formula  system  theory  remark  result
amorphous In-Ga oxide (In:Ga = 2:1)  Ga atom (bonded to 4 O at 1.84 to 1.89 Å), defect-free, quenched sample 8  HSE06 on r²SCAN geometries  such values missed their lab check; a learned potential made the glass  quadrupole interaction constant C_Q of the ⁷¹Ga nucleus -14.4 MHz
β-ZrF4(100)  ligand transfer F* + CH3COOH → CH3COO* + HF, which hands CH3COO to a top Zr atom (originally bonded to 6 F), 1.54 nm² cell  HSE06-D3(BJ)//r²SCAN+rVV10  not checked against measurements  E_ads of the reactant prior to reaction (more negative = stronger binding) -1.62 eV; energy of the adsorbed products relative to the separated reactants, before desorption -0.54 eV; ΔE_rxn (separated reactants → separated products, lowest-energy surface configuration found) -0.69 eV
gallium nitride  In at the Ga position adjacent to a Ga vacancy defect, N↑ − N↓ equivalent to 2 μB at q = -1 and 1 μB at q = -2, higher-lying local minimum at q = -2  HSE  -  mass-weighted atomic displacement between the relaxed -1 and -2 charge states 1.64 amu^½ Å; peak atomic displacement for the -1/-2 charge-state pair 0.10 Å
Al3O3N with an amorphous structure  reaction Al-O + NH3 → Al-NH2 + H-O of one molecule with one Al-O bond, one representative bond, length 1.98 Å, reacting Al center with 3 O and 2 N neighbors, departing O with 3 Al at 88° and 123° relative to the bond  r²SCAN on r²SCAN+rVV10 geometries  not checked against measurements; a learned potential made the glass; other bonds change too; the search is unsure in glasses with a metal  energy of the pre-reaction complex relative to the gas-phase molecule and the bare glass 3.18 eV
β-Si3N4(0001) slab with 6.0 NH2 and 6.0 NH surface sites per nm²  reaction Ta-N-H* + AlMe3 → Ta-N-AlMe2* + CH4 (next cycle's ligand exchange; following N-H* + TaCl5 → N-TaCl4* + HCl and then N-TaCl4* + NH3 → N-TaCl3(NH2)* + HCl and then N-TaCl3(NH2)* + NH3 → N-TaCl2(NH2)2* + HCl and then N-TaCl2(NH2)2* + NH3 → N-TaCl(NH2)3* + HCl and then N-TaCl(NH2)3* + NH3 → N-Ta(NH2)4* + HCl; the grafted Ta is bonded to one NH of the surface), computational cell spanning 1.50 nm^2  HSE06-D3(BJ)//r²SCAN+rVV10 with a ωB97M-V cluster correction  r2SCAN+rVV10 missed its lab check on barriers  ΔE‡ from an intermediate 1.40 eV; ΔETS (vs. separated reactants) -0.38 eV; Ea,rev (from adsorbed products) 2.02 eV
4H-silicon carbide  Sc at the Si position adjacent to vanadium at the Si position, Si(k) and Si(k) sites, total magnetization 1 μ_B (q = -1) and 2 μ_B (q = -2)  HISS  the pair isn't bound at some charges; such values missed their lab check  PL FWHM (0 K, hole capture, initial charge -2) 0.47 eV
aqueous cleavage of the Si-O bond of Si(OSiH3)2(CH3)-OSiH3 (a cluster model of a low-k organosilicate) by water (helped by acetic acid)  1 M etchant, 3 more waters treated explicitly, associative channel  r²SCAN-D4/SMD//B3LYP-D4  this method missed its lab check  G_rel of the reactant complex (RC) at 25 °C, with the infinitely separated reactants set to zero 22.5 kJ/mol; Gibbs free energy of the intermediate (adduct) relative to the separated reactants at 25 °C 77.2 kJ/mol; Gibbs energy change from the separated reactants to transition state 2 (Si–O bond scission accompanied by 2 hydrogen transfers) at 25 °C 84.1 kJ/mol; product-complex free energy at 25 °C, referenced to the free reactants 26.7 kJ/mol
Al(CH3)2Cl* → Al(CH3)2* + Cl* on the Al-terminated D0₂₃ ZrAl3(110) surface  -  r²SCAN+rVV10//rev-vdW-DF2  this method puts whole depositions too far uphill  reaction energy E_rxn, non-interacting separate adsorbates 0.04 eV